surface reaction cyclo[CH(SiH2)CHCHCHCH](ads) → cyclo[CH(SiH)CHCHCHCH](ads) + H(ads) on ScSi(010) with Sc/Si termination (cell with c < a < b) by rev-vdW-DF2 (remark: this method missed its lab check; the program warned about an electronic state) => activation energy (Ea) relative to the adsorbed reactant state 0.67 eV
reaction AlH2(Cp)* → AlH(Cp)* + H* on Al-terminated θ-CuAl2(001) by RPBE//rev-vdW-DF2 (remark: the saddle is mainly another motion than the bond's breaking) => activation energy (Ea) relative to the adsorbed reactant state 0.73 eV, apparent activation barrier, referenced to the gas-phase reactant -0.37 eV
the reaction Mo(cyclo[CCHCHCHCH])* → Mo* + cyclo[CCHCHCHCH]* on Si-terminated tetragonal MoSi2(112) by RPBE//rev-vdW-DF2 => activation energy (Ea) relative to the adsorbed reactant state 2.85 eV
elementary step CH2* + * → CH* + H* on Ru(0001) by optB88-vdW//rev-vdW-DF2 (remark: the same calculation in rev-vdW-DF2 missed its lab check) => activation energy (Ea) relative to the adsorbed reactant state 0.08 eV
Rh(acac)(CO)2* dissociation on Rh(111) (forming Rh(CO)2* + acac*), acac: acetylacetonate by r2SCAN+rVV10//rev-vdW-DF2 (remark: the same calculation in rev-vdW-DF2 missed its lab check; the barrier may be too low, as DFT didn't follow the whole path; DFT didn't follow the whole path; the slab's lower magnetic state isn't used) => activation energy (Ea) relative to the adsorbed reactant state 0.95 eV, apparent activation barrier, referenced to the gas-phase reactant -2.99 eV
the reaction Ti(CH3)2Cp2* → Ti(cyclo[CCHCHCHCH])(CH3)2(Cp)* + H* on Si-terminated C49-TiSi2(021) (axes a < c < b) by optB88-vdW//rev-vdW-DF2 (remark: the same calculation in rev-vdW-DF2 missed its lab check; the barrier may be far too high, as the path may not begin at the reactant's lowest pose) => activation energy (Ea) relative to the adsorbed reactant state 1.52 eV, apparent activation barrier, referenced to the gas-phase reactant 0.21 eV
Al(C2H5)2* → Al(C2H5)* + C2H5* on Al/Co-terminated CoAl(110) by rev-vdW-DF2 (remark: this method missed its lab check) => activation energy (Ea) relative to the adsorbed reactant state 0.01 eV
Ta(CH3)3Cl2* dissociation to Ta(CH3)2Cl2* + CH3* on TaSi2(10-12)-Si by RPBE//rev-vdW-DF2 (remark: the reactant is unbound in this method, so this means little) => activation energy (Ea) relative to the adsorbed reactant state 0.31 eV